First-principles data

crystal & space group & system & method & remark & result \\
\hline
orthorhombic Ta2NbWS8 & No. 25 & - & r2SCAN+D3(BJ) & - & density of states within about 0.4 eV of the Fermi energy 0.500 states/eV per atom \\
tetragonal Ti3Ta2Ru4Co & No. 99 & Ti_Ta⁰ (site 1 of 2), 40 atoms per supercell & r2SCAN+SOC & - & density of states within about 0.4 eV of the Fermi energy 0.823 states/eV per atom \\
orthorhombic TaW5Mo & No. 42 & vanadium replacing W (site 1 of 5), x_V = 5% & r2SCAN meta-GGA & - & lattice parameter along the a axis 3.170 Å; lattice constant b 4.505 Å; unit-cell parameter c 31.39 Å; ⟨dNN⟩ (dopant site, 8-fold coordination) 2.728 Å; lattice volume change on a per-atom basis -0.607 % \\
hexagonal Co3PtNi3 & No. 176 & - & MACE-MPA-0 (machine-learned potential) & - & elastic modulus C44 74.88 GPa; ν_VRH 0.314; longitudinal wave velocity of the polycrystalline aggregate 5.555 km s⁻¹; polycrystalline transverse sound velocity 2.891 km s⁻¹; Debye temperature from elastic constants 423.7 K \\
monoclinic Pt3Ni5GeSi3 & No. 6 & v_Pt⁰ (14-fold site), 24 atoms per supercell & r2SCAN meta-GGA & - & density of states within about 0.4 eV of the Fermi energy 0.281 states/eV per atom \\
cubic V6AuSi & No. 200 & Si_Au⁰, 32 atoms per supercell & r2SCAN meta-GGA & - & density of states within about 0.4 eV of the Fermi energy 1.063 states/eV per atom; spin polarization P close to the Fermi level -0.08 %; net spin magnetisation per cell 8.169 μ_B; highest spin moment of any atom 0.417 μ_B \\
triclinic SbBO3 & No. 2 & nanosheet, 1 monolayer & DFT-LDA & - & reciprocal of the direction-averaged inverse hole effective mass 0.862 m0 \\
monoclinic Ba2CN2BrI & No. 8 & N_Br⁰, 28 atoms per supercell, pure elements as reference & r2SCAN+D3(BJ)-ATM & doubtful: it relaxed to a cell whose proportions differ from the given one's by over 8% & energy of formation 6.28 eV \\
tetragonal In4GaNAs4(100) surface & No. 82 & 18.2 Å thick & DFT-LDA & doubtful: it includes the strain energy of another functional's geometry & surface energy per unit area 1.00 J m⁻² \\
CoPt2Ni4 & R3m & (11-20) surface, 6.5 Å film & BEEF-vdW & - & theoretical band-gap energy 0.00 eV \\
AuSbS2 & P-1 & Cd substituting for Sb, 1 in 8 & HSE06 hybrid DFT & - & theoretical largest energy gap near the Fermi level 1.340 eV; theoretical energy separation between the highest filled and lowest empty states 0.000 eV \\
rhombohedral Fe3C & No. 167 & B_C, 1/8 substitution & mTASK & - & density of states within about 0.4 eV of the Fermi energy 0.456 states/eV per atom; spin polarization P close to the Fermi level -51.33 %; net spin magnetisation per cell 57.17 μ_B; highest spin moment of any atom 2.487 μ_B \\
Ba2ScO4 & I4/mmm & - & OFR2 & doubtful: it includes the strain energy of another functional's geometry & ΔEf -2.89 eV atom⁻¹ \\
tetragonal AuAg2In(100) surface & No. 139 & 4.1 Å thick & r2SCAN meta-GGA & doubtful & density of states within about 0.2 eV of the Fermi energy 0.231 states/eV per atom \\
tetragonal Sc2IrCu & No. 123 & v_Sc⁰, 32 atoms per supercell, pure elements as reference & r2SCAN meta-GGA & - & energy of formation 3.27 eV \\
rhombohedral CdHgSeTe(11-20) surface & No. 160 & 6.7 Å thick & DFT (PBEsol) & - & surface energy per unit area 0.24 J m⁻² \\
monoclinic In2GaAlS6 & No. 15 & - & r2SCAN meta-GGA & - & lattice parameter along the a axis 11.55 Å; lattice constant b 15.71 Å; unit-cell parameter c 5.908 Å \\
tetragonal La2Hf2O5Se2(101) surface & No. 139 & 12.0 Å thick & HISS+SOC & - & ionization potential 4.63 eV \\
tetragonal UIrSi3 & No. 107 & - & r2SCAN meta-GGA & - & density of states within about 0.2 eV of the Fermi energy 0.542 states/eV per atom; spin polarization P close to the Fermi level 50.52 %; highest spin moment of any atom 2.376 μ_B \\
YScN2 & I41/amd & (110) surface, 6.6 Å film & r2SCAN meta-GGA & - & ionization potential 3.16 eV \\
orthorhombic In3AsSSe2(100) surface & No. 31 & 8.2 Å thick & HSE06 hybrid DFT & - & ionization potential 6.16 eV \\
tetragonal RuCo4Ni2(100) surface & No. 107 & 3.8 Å thick & BEEF-vdW & - & density of states within about 0.2 eV of the Fermi energy 1.461 states/eV per atom; spin polarization P close to the Fermi level -54.24 %; highest spin moment of any atom 1.898 μ_B \\
orthorhombic TiPt5(100) surface & No. 65 & 9.7 Å thick & TM & - & work function Φ 5.14 eV \\
tetragonal CaIn2Ir4Sn4 & No. 121 & - & r2SCAN meta-GGA & - & ΔEf -0.47 eV atom⁻¹ \\